We ran r2SCAN+rVV10 on a freestanding HfO2 membrane with (-111) faces and 5 cation layers, derived from the monoclinic P21/c polymorph (exchange of one O for 2 F on both faces, 4 per face per 44 Å² cell) (remark: not checked against measurements) and found that its longitudinal surface stress along the 6.69 Å edge of the surface cell (negative if compressive) is 0.05 N/m, its surface stress σs perpendicular to the 6.69 Å cell vector (negative if compressive) is -0.98 N/m and its magnitude of the surface stress fxy (x along the 6.69 Å cell edge) is 0.71 N/m.